First-principles data

Ac2MgSnO6 [#14] was studied in r²SCAN, where its cell volume per atom equals 13.5 A^3/atom. BaSrSnBr6 [#102] was studied in r2SCAN+rVV10, where its cell volume per atom equals 39.7 A^3/atom. Within r²SCAN, WMnB [#12] is found to have a cell volume per atom of 11.1 A^3/atom. Within r²SCAN, NaLi3(NO3)4 [#155] is found to have a cell volume per atom of 10.3 A^3/atom. Within r2SCAN+rVV10, C14H9BrN4O [#12] is found to have a cell volume per atom of 10.7 A^3/atom. Within r²SCAN, PbBiPuO6 [P-31c] is found to have a cell volume per atom of 16.4 A^3/atom. Cu2MgMn4(PO4)6 [#5] was studied in r2SCAN+U, where its cell volume per atom equals 12.3 A^3/atom. Within r2SCAN+rVV10, Rb2Po [Fm-3m] is found to have a cell volume per atom of 54.0 A^3/atom. Zr5Ru6In [#71] was studied in r²SCAN, where its cell volume per atom equals 17.1 A^3/atom. Within r²SCAN, ScZrPdAu [#25] is found to have a cell volume per atom of 18.9 A^3/atom. K3PbIrO6 [R-3c] was studied in r²SCAN, where its cell volume per atom equals 16.3 A^3/atom. LaPd12Bi3 [#123] was studied in r²SCAN, where its cell volume per atom equals 17.6 A^3/atom. LaFe4Si [#65] was studied in r²SCAN, where its cell volume per atom equals 15.6 A^3/atom. Within r²SCAN, CaPtZn11 [#12] is found to have a cell volume per atom of 15.5 A^3/atom. CaLaNi17 [R3m] was studied in r²SCAN, where its cell volume per atom equals 12.6 A^3/atom. CaY2IrO6 [#14] was studied in r²SCAN, where its cell volume per atom equals 12.6 A^3/atom. CuAuZn6 [#2] was studied in r²SCAN, where its cell volume per atom equals 14.4 A^3/atom. Within r²SCAN, Sc4ON3 [#221] is found to have a cell volume per atom of 11.2 A^3/atom. RaCo3V2O8(OH)2 [#166] was studied in r2SCAN+U, where its cell volume per atom equals 12.0 A^3/atom. Within r²SCAN, Y3MgPd12 [#123] is found to have a cell volume per atom of 16.7 A^3/atom. Within r²SCAN, Ca2Zn5Ga3 [Ibam] is found to have a cell volume per atom of 18.7 A^3/atom. VWMo3 [#63] was studied in r²SCAN, where its cell volume per atom equals 15.2 A^3/atom. YCr2Si2 [#139] was studied in r²SCAN, where its cell volume per atom equals 17.0 A^3/atom. Ti4Pt2Zn5 [#10] was studied in r²SCAN, where its cell volume per atom equals 15.5 A^3/atom.